r²SCAN+rVV10 gives C₁₄H₁₀O₄N₂ (#2) an elastic constant C24 of 32.2 GPa, an elastic constant C25 of 16.4 GPa, an elastic constant C26 of 13.1 GPa, an elastic constant C34 of 70.2 GPa, an elastic constant C35 of 35.9 GPa and an elastic constant C36 of 29.8 GPa.
HSE06 hybrid DFT predicts that SnUS₃ (#62) has a calculated minimum direct energy gap of 2.14 eV.
r2SCAN meta-GGA predicts that Mn2Ni2GeSi (Pmc21) has an average volume of manganese atoms by Bader partitioning of 11.1 Å³, an average volume of nickel atoms by Bader partitioning of 12.4 Å³, an average volume of germanium atoms by Bader partitioning of 15.3 Å³ and an average volume of silicon atoms by Bader partitioning of 13.1 Å³.
r2SCAN meta-GGA gives NpTh₃Sr₃N₈ (#166) an energy above the convex hull of 27 meV atom⁻¹, a crystal binding energy relative to isolated atoms of 5.88 eV atom⁻¹, a D_calc of 7.79 g/cm^3 and a formation energy with SOC of -1.506 eV atom⁻¹.
r²SCAN+U gives Mn₃Tl₂F₈ (#12) a hole effective mass along the c axis of 3.3 m0 and a m_h* along b of 5.9 m0.
r2SCAN meta-GGA gives FeHf₃Sc₃Te₂ (#38) a Te 5s orbital occupancy per atom of 1.6, an occupied Te 5s band center relative to the Fermi level of -12.95 eV, a Te 5p orbital occupancy per atom of 4.4 and an occupied Te 5p band center relative to the Fermi level of -4.77 eV.
r2SCAN meta-GGA predicts that Yb3AuIn3Ge2 (P-62m) has an unscreened Drude plasma energy of 2.17 eV, a smallest principal Drude plasma energy ħω_p of 2.02 eV, a lowest plasmon energy ħω_pl of 12.99 eV, an absorptance averaged over the solar spectrum in the opaque limit of 44 %, a light transmittance τ_v of a 10 nm layer of 17 % and a spectral extent of optical hyperbolicity of 0.00 eV.
r2SCAN meta-GGA gives ZnAuYLa (#216) a volume of 24.9 Å3/atom.
r2SCAN meta-GGA predicts that RuRh4 (I4/m) has a Ru 4d orbital occupancy per atom of 7.1, an occupied Ru 4d band center relative to the Fermi level of -3.04 eV, a Rh 4d orbital occupancy per atom of 8.1 and an occupied Rh 4d band center relative to the Fermi level of -3.21 eV.
r2SCAN meta-GGA predicts that Ca2CuRhN2 (Pmmm) has an incompressibility of 109 GPa.
r²SCAN + SOC predicts that Fe₄HfSb (#216) has an orbital moment of Hf for a-axis magnetisation of -0.046 μ_B, an orbital moment of Fe for a-axis magnetisation of 0.057 μ_B and an orbital moment of Sb for a-axis magnetisation of -0.007 μ_B.
r2SCAN meta-GGA gives ordered VFe₂Ge₀.₅Si₀.₅ (#123) a d_NN(Fe–Si) of 2.45 Å, a d_NN(V–Fe) of 2.45 Å and a d_NN(Fe–Ge) of 2.48 Å.